compound	symmetry	system	method	result
Cu8O2SeS	No. 216	-	MACE-MPA-0 (machine-learned potential)	frequency of the highest optical mode at Γ in the computed cell 529.8 cm-1
ordered LiInTa0.5Nb1.5N4	No. 21	-	SevenNet-0 (machine-learned potential)	frequency of the highest optical mode at Γ in the computed cell 497.8 cm-1; mixing enthalpy with respect to I-4m2 LiInTa2N4 and I-4m2 LiInNb2N4 -4.910 meV per atom
Hf2ZrW2N5	No. 44	-	PET-OMat-S (machine-learned potential)	frequency of the highest optical mode at Γ in the computed cell 621.1 cm-1
ordered Sn0.5Si0.25Ge0.25O2	No. 6	-	rigid-ion Morse (force field)	frequency of the highest optical mode at Γ in the computed cell 928.3 cm-1; mixing enthalpy with respect to Pmn21 SnSiO4 and Pmn21 SnGeO4 3.174 meV per atom
V4Co3Ni5Sn4	No. 215	-	MACE-MPA-0 (machine-learned potential)	frequency of the highest optical mode at Γ in the computed cell 225.4 cm-1
MgPb2Br6	No. 162	-	DFT-r2SCAN	frequency of the highest optical mode at Γ in the computed cell 191.2 cm-1
ordered Al0.5Ga1.5O3	No. 146	-	DFT-PBEsol	frequency of the highest optical mode at Γ in the computed cell 686.5 cm-1; mixing enthalpy with respect to R-3c Al2O3 and R-3c Ga2O3 4.730 meV per atom
ordered Hf0.5Ti1.5SO3	No. 12	-	DFT-PBE	frequency of the highest optical mode at Γ in the computed cell 700.8 cm-1; mh* (harmonic average over directions) 0.445 mₑ
zinc-blende CdSe	F-43m	-	PET-OMat-S+D3(BJ) (machine-learned potential)	frequency of the highest optical mode at Γ in the computed cell 183.1 cm-1
Al3GaSb4	P-43m	-	DFT-PBE	frequency of the highest optical mode at Γ in the computed cell 319.2 cm-1; mixing enthalpy with respect to F-43m GaSb and F-43m AlSb 2.577 meV per atom
ZnI2	P-3m1	-	rev-vdW-DF2	frequency of the highest optical mode at Γ in the computed cell 159.6 cm-1
Ti3GeO8	No. 71	-	DFT-PBE	frequency of the highest optical mode at Γ in the computed cell 772.2 cm-1
Ag2Bi2TeSCl4	Amm2	-	SevenNet-l3i5+D3(BJ) (machine-learned potential)	frequency of the highest optical mode at Γ in the computed cell 317.8 cm-1
Ta3HfTi4Si8	No. 25	-	PET-OMat-S (machine-learned potential)	frequency of the highest optical mode at Γ in the computed cell 403.0 cm-1
cubic perovskite lead titanate	-	-	DFT-PBE	frequency of the highest optical mode at Γ in the computed cell 765.5 cm-1
ScInTa2O8	No. 8	-	MACE-MPA-0 (machine-learned potential)	frequency of the highest optical mode at Γ in the computed cell 937.9 cm-1
zinc-blende indium arsenide	No. 216	-	PBE+D3(BJ)	frequency of the highest optical mode at Γ in the computed cell 212.4 cm-1
ordered Sc0.5Al0.5N	No. 115	-	DFT-PBE	frequency of the highest optical mode at Γ in the computed cell 650.5 cm-1; mixing enthalpy with respect to F-43m AlN and F-43m ScN 106.2 meV per atom
sodium tantalate	No. 148	-	DFT-PBEsol	frequency of the highest optical mode at Γ in the computed cell 780.5 cm-1
NaAg2Al3O6	No. 12	-	r2SCAN+D4	frequency of the highest optical mode at Γ in the computed cell 638.7 cm-1
MgCdB4H16	Cmm2	-	PET-OMat-S+D3(BJ) (machine-learned potential)	frequency of the highest optical mode at Γ in the computed cell 2508 cm-1
FeVO3	No. 161	-	PET-OMat-S (machine-learned potential)	frequency of the highest optical mode at Γ in the computed cell 711.9 cm-1
MoW2Se3Te3	-	sheet	DFT-PBEsol	frequency of the highest optical mode at Γ in the computed cell 311.2 cm-1
Ca2Ti3O8	C2/m	-	PET-OMat-S+D3(BJ) (machine-learned potential)	frequency of the highest optical mode at Γ in the computed cell 682.3 cm-1